the aqueous equilibrium [Ta(C2H3O2)(OH)5]⁻ ⇌ [TaO(C2H3O2)(OH)4]²⁻ + H⁺, ligand, in any protonation state: acetate / r2SCAN-D4/SMD//B3LYP-D4 with no outer waters and a literature proton hydration energy (remark: the same calculation in ωB97M-V/SMD missed its lab check; the method's mean absolute error on like measurements is 4.0 log units) / pKa value at 25 °C: 10.7
aqueous equilibrium [Cd(C2H4NO2)(H2O)4]⁺ + H2O ⇌ [Cd(C2H4NO2)(OH)(H2O)4] + H⁺, ligand, in any protonation state: glycinate / r2SCAN-D4/SMD//B3LYP-D4 with no outer waters and a literature proton hydration energy (remark: the same calculation in ωB97M-V/SMD missed its lab check; the method's mean absolute error on like measurements is 4.0 log units) / pKa value at 25 °C: 14.8
the aqueous equilibrium [Co(C2H7O7P2)(H2O)4]²⁺ ⇌ [Co(C2H6O7P2)(H2O)4]⁺ + H⁺, ligand, in any protonation state: 1-hydroxyethane-1,1-diphosphonate / PBE0-D3(BJ)/SMD//B3LYP-D4 with no outer waters and a literature proton hydration energy (remark: the same calculation in ωB97M-V/SMD missed its lab check; the method's mean absolute error on like measurements is 4.1 log units) / pKa value at 25 °C: -7.4
dissociation of [Bi(C6H4O2)(H2O)3]⁺ into [Bi(C6H4O2)(OH)(H2O)2] and H⁺ in aqueous solution, ligand, in any protonation state: catecholate / LC-ωPBE-D3(BJ)/SMD//B3LYP-D4 with no outer waters and a literature proton hydration energy (remark: the same calculation in ωB97M-V/SMD missed its lab check; the method's mean absolute error on like measurements is 4.1 log units) / pKa value at 25 °C: 4.0
the aqueous equilibrium [ScF3(H2O)3] ⇌ [ScF3(OH)(H2O)2]⁻ + H⁺ / PBE0-D3(BJ)/SMD//B3LYP-D4 with no outer waters and a literature proton hydration energy (remark: the same calculation in ωB97M-V/SMD missed its lab check; the method's mean absolute error on like measurements is 4.1 log units) / pKa value at 25 °C: 11.6
acid-base equilibrium Hg(NO3)(H2O)5⁺ = Hg(NO3)(OH)(H2O)2⁰ + 2 H2O + H⁺ in aqueous medium, ligand, in any protonation state: nitrate / PBE0-D3(BJ)/SMD//B3LYP-D4 with no outer waters and a literature proton hydration energy (remark: the same calculation in ωB97M-V/SMD missed its lab check; the method's mean absolute error on like measurements is 4.1 log units) / pKa value at 25 °C: -1.7
reaction [Ca(SO4)(H2O)7](aq) ⇌ [Ca(SO4)(OH)(H2O)5]⁻(aq) + H2O + H⁺(aq), ligand, in any protonation state: sulfate / ωB97M-V/SMD//B3LYP-D4 with no outer waters and a literature proton hydration energy (remark: this method missed its lab check; the method's mean absolute error on like measurements is 4.1 log units) / pKa value at 25 °C: 14.6 / standard Gibbs free energy change for the reaction at 25 °C: 83.2 kJ mol⁻¹
acid dissociation equilibrium [Ru(C2H7NO)2(H2O)2]³⁺ ⇌ [Ru(C2H6NO)(C2H7NO)(H2O)2]²⁺ + H⁺ in water, ligand, in any protonation state: ethanolamine / ωB97M-V/SMD//B3LYP-D4 with no outer waters and a literature proton hydration energy (remark: this method missed its lab check; the method's mean absolute error on like measurements is 4.1 log units) / pKa value at 25 °C: -6.4 / standard Gibbs free energy change for the reaction at 25 °C: -36.7 kJ mol⁻¹
dissociation of [Pd(CH3N5)(OH)(H2O)2]⁺ into [Pd(CH2N5)(OH)(H2O)2] and H⁺ in aqueous solution, ligand, in any protonation state: 5-aminotetrazolate / ωB97M-V/SMD//B3LYP-D4 with 12 explicit outer waters (remark: this method missed its lab check; the method's mean absolute error on like measurements is 1.6 log units) / pKa value at 25 °C: 5.0 / standard Gibbs free energy change for the reaction at 25 °C: 28.7 kJ mol⁻¹